Q: What does ωB97M-V//ωB97X-D3(BJ) give for the gas-phase protolysis MoO2F2 + N2H4 → MoO2(NH2NH)F + HF?
A: The Eckart-barrier tunneling enhancement factor at the highest saddle point at 100 °C is 1, the Eckart-barrier tunneling enhancement factor at the highest saddle point at 200 °C is 1, the Eckart-barrier tunneling enhancement factor at the highest saddle point at 300 °C is 1 and the Eckart-barrier tunneling enhancement factor at the highest saddle point at 400 °C is 1.

Task: estimate the TASK on r2SCAN geometries result for heavily cadmium-doped ZnO (P63mc, 2.78% of the zinc replaced, 1.2×10²¹ dopant atoms/cm³) (neutral dopants arranged periodically, fixed undoped r2SCAN cell, without spin-orbit interaction) (remark: not checked against measurements).
Answer: ΔEV on doping (host-core aligned) 0.021 eV, unfolded spectral weight of the valence band maximum 98 %, cadmium character of the valence band edge 0.8 %, conduction-band shift ΔEc relative to the undoped crystal, aligned at the host cores -0.039 eV, retained spectral weight at the conduction band minimum (CBM) 100 % and Cd-projected weight of the conduction-band edge 3.7 %

Task: estimate the HSE06 on r2SCAN geometries result for an O atom (bonded to 1 In and 2 Ga; 2.78 Å from the defect) at interstitial H (charge -1; as H on metal; nearest metals Zn at 1.8 Å, In at 1.9 Å, Zn at 2.8 Å, Ga at 3.0 Å and Zn at 3.2 Å) in amorphous indium gallium zinc oxide with an atomic ratio of In:Ga:Zn = 1:2:1 (remark: such values missed their lab check; a learned potential made the glass; usually not the lowest form at this charge; includes a lasting rearrangement of the glass).
Answer: nuclear quadrupole coupling constant C_Q of ¹⁷O 3.98 MHz

Q: What does r2SCAN with HSE06 band edges give for P on Hf's site in HfZrO4 [P-1] (an ordered alloy) (remark: the host's gap may be too narrow; this method missed its lab check)?
A: The charge-state transition level (1+/1−) referenced to the VBM is 3.16 eV and the charge-state transition level (1+/1−) under the CBM is 2.21 eV.

Task: estimate the r2SCAN + transition-state theory result for interstitial H in a non-crystalline In-Ga-Zn mixed oxide (In:Ga:Zn = 1:3:2 by moles of metal) (mean of the samples) (remark: a learned potential made the glass; the activation energy is too high, to judge by measurements).
Answer: log D (base 10, D in cm²/s) at 100 °C with EF pinned at the CBM and trapping in the -1 charge state -18.7, log D (base 10, D in cm²/s) at 200 °C with EF pinned at the CBM and trapping in the -1 charge state -15.0, log D (base 10, D in cm²/s) at 300 °C with EF pinned at the CBM and trapping in the -1 charge state -12.6 and log D (base 10, D in cm²/s) at 400 °C with EF pinned at the CBM and trapping in the -1 charge state -10.9

Q: What does RPBE give for nitrogen at an interstitial site (N_{i}) in cubic Fe [Im-3m, cubic] (ferromagnetic state, most favorable site, N–Fe coordination number 6)?
A: The net Bader charge of nitrogen is -1.21 e, the N Bader volume is 7.9 Å^3, the local magnetic moment on N is 0.11 μB and the defect-induced change in the total magnetic moment is 0.4 μB.

Task: estimate the DFT-PBEsol result for polar orthorhombic (Pca21) ZrO2 with Si on 6.25% of the cation sites, with the dopants filling adjacent cation planes in turn, normal to the polar phase's b axis (stress-free, Zr30Si2O64 cell, uniform polarization reversal with oxygen crossing the cation planes, through Pbcm) (remark: not checked against measurements).
Answer: activation barrier for ferroelectric switching 186.4 meV per formula unit, energy of the switched state referenced to the as-built state, dopants staying on the same sites 0.1 meV per formula unit and Ps = ΔP/2 along the c axis 79.6 μC cm⁻²

Q: What does HSE06 on r2SCAN+rVV10 geometries give for Ba-doped m-ZrO2 (P21/c), 3.12 cat% Ba, with 1.56% compensating O vacancies (on a (001) polar-phase template at +1% epitaxial strain, in its own energetically favored orientation, one Zr31BaO63 quasirandom configuration) (remark: not checked against measurements)?
A: The energy referenced to the polar Pca21 film is -41.4 meV per formula unit.

Q: What does ωB97M-V//ωB97X-D3(BJ) give for gaseous Mo(MeCp) (name: (methylcyclopentadienyl)molybdenum) (remark: not checked against measurements)?
A: The EA_vert is 0.75 eV, the EA (adiabatic) is 0.94 eV and the first VDE of the corresponding monoanion is 0.98 eV.

Task: estimate the transition-state theory on r2SCAN+rVV10 result for the reaction [C4H9S]* + RuCpEt(CO)2 → Et* + [C4H9S]Ru(C5H5)(CO)2 (RuCpEt(CO)2 = dicarbonyl(cyclopentadienyl)(ethyl)ruthenium) at a full inhibitor layer of butanethiol (bound by BuSH → C4H9S* + ½ H2; 5.7 per nm²) on bare Ru(0001) (1.57 nm² cell, gas at 10 Pa) (remark: not checked against measurements; from a constrained structure, not a true saddle; the final products' energy is unknown; with estimated vibrations).
Answer: common logarithm of the net per-site reaction rate in s⁻¹ at 150 °C, competition from other reactions ignored -65.8, common logarithm of the net per-site reaction rate in s⁻¹ at 250 °C, competition from other reactions ignored -53.8 and common logarithm of the net per-site reaction rate in s⁻¹ at 350 °C, competition from other reactions ignored -45.6

Task: estimate the HSE06-D3(BJ)//r2SCAN+rVV10 result for the reaction OH* + BuPO3H2 → O2P(OH)Bu* + H2O (BuPO3H2 = butylphosphonic acid) on model SiOCH: methylated a-SiO2, 2.8 Si-CH3 nm⁻², 1.4 OH nm⁻² (1.45 nm² periodic slab model) (remark: r2SCAN+rVV10 missed its lab check on barriers; one patch of a glass that a learned potential made; the slab may have a lower form).
Answer: transition-state energy relative to the adsorbed state 0.85 eV and apparent barrier (transition state vs. separated reactants) -0.50 eV

Task: estimate the ωB97M-V with measured sublimation enthalpies result for the reaction Ir(EtCp)(chd)(g) + 9/4 CH3OH(g) → Ir(s) + 13/2 C2H4(g) + 9/4 CO(g) (chd: 1,3-cyclohexadiene) (remark: this method missed its lab check).
Answer: ΔHr at 298 K 3.74 eV

Q: What does r2SCAN+rVV10 give for C2/m β-Ga2O3 as a free-standing (100) film of 2 cation layers (indices based on a 12.2 × 3.0 × 5.8 Å unit cell, bare surfaces) (remark: not checked against measurements)?
A: The surface energy per unit area (mean of both faces) is 0.84 J m-2, the energy relative to the bulk β (C2/m) phase is 461.5 meV per cation and the magnitude of the vacuum potential step across the slab is 0.00 eV.

Q: What does DFT-r2SCAN give for cubic Li2RhAl [F-43m, cubic] (remark: not checked against measurements)?
A: The ρ₀ × λ, isotropic constant electron mean free path is 9.61 ×10⁻¹⁶ Ω m².

Task: estimate the HISS result for an O vacancy in amorphous In-Ga-Zn oxide (In:Ga:Zn = 4:2:3) (Fermi level at the conduction band minimum, against ½O2) (remark: a learned potential made the glass; not checked against measurements).
Answer: standard deviation of the defect formation energy across sites (q = +2) 0.82 eV

Task: estimate the ωB97X-D3(BJ) result for gaseous Sn(OH)4⁺ (doublet, cation of: tetrahydroxotin).
Answer: zero-point vibrational energy 1.441 eV

Task: estimate the DD-r2SCAN result for substitutional germanium adjacent to a lattice vacancy (GeC–VC) in cubic C [Fd-3m, cubic] (global-minimum configuration found for each charge state).
Answer: lowest principal value of the force dipole tensor at defect charge q = -2, Fermi level at the top of the valence band (positive when it dilates the crystal) -17.1 eV, intermediate principal double-force moment of the defect (elastic dipole, positive = expansive), charge -2, Fermi level at the top of the valence band 33.6 eV and highest elastic dipole principal value for the defect with charge -2, Fermi level at the top of the valence band (expansion positive) 33.6 eV

Task: estimate the RPBE//rev-vdW-DF2 result for the reaction Ta((CH3)3CN)(N(CH3)2)2(NH)* → Ta((CH3)3CN)(HN(CH3)2)(N(CH3)2)N* on N-terminated ε-TaN(10-11) (remark: this method puts whole depositions too far uphill).
Answer: reaction energy with each species adsorbed separately -0.20 eV

Task: estimate the PBE0-D3(BJ)//ωB97X-D3(BJ) result for the gas-phase dissociative ionization e⁻ + SnMeI2 → SnMeI + I⁺ + 2 e⁻ (remark: not checked against measurements).
Answer: thermochemical threshold at 0 K 11.92 eV

Q: What does DFT-r2SCAN give for Os on Si's site in β-Si3N4 [P63/m] (in its lowest form at each charge) (remark: the supercell may bias an open shell's anisotropy; not checked against measurements)?
A: The ∂E^f/∂ε_biax, (001) plane, tensile ε > 0, q = -1, EF = VBM is -191 meV/%, the strain derivative of the defect formation energy for uniaxial stress along [100] (tensile strain positive), charge state -1, EF at the VBM, minimum over defect orientations is -200 meV/% and the maximum strain derivative of the defect formation energy over orientations, uniaxial tension along [100], charge state -1, Fermi level at the VBM is 21 meV/%.

Task: estimate the ωB97X-D3(BJ) result for gaseous RuOF (name: fluorooxoruthenium) (remark: a ground state's spin is unsure).
Answer: zero-point vibrational energy 0.119 eV

Task: estimate the optB88-vdW//r2SCAN+rVV10 result for the reaction MoCp2H2 → C10H11Mo* + H* (by C-H scission; MoCp2H2 = bis(cyclopentadienyl)dihydridomolybdenum) at a full inhibitor layer of aniline (bound by aniline → C6H6N* + ½ H2; 2.6 per nm²) on bare molybdenum(110) (1.54 nm² periodic slab model) (remark: not checked against measurements; from a constrained structure, not a true saddle; the true top may be higher).
Answer: apparent barrier (transition state vs. separated reactants) 1.54 eV, transition-state energy relative to the adsorbed state 2.40 eV and ΔETS, inhibited minus uninhibited surface, each at its best site 4.10 eV

Q: What does B3LYP-D4/C-PCM with 12 explicit outer waters give for [Ag(C5H7O2)(H2O)2] in aqueous solution (T-shaped, singlet, ligand bound by 1 C; ligand, in any protonation state: acetylacetonate)?
A: The mean Ag–C_ligand bond distance is 2.250 angstrom, the mean bond length ⟨Ag–Ow⟩ is 2.394 angstrom, the number of H-bonds donated to outer-shell waters is 4 and the count of accepted hydrogen bonds from outer-sphere water is 5.

Task: estimate the ωB97M-V//ωB97X-D3(BJ) result for gaseous WCl4(NCO) (name: tetrachloro(isocyanato)tungsten) (remark: not checked against measurements).
Answer: EA (adiabatic) 3.55 eV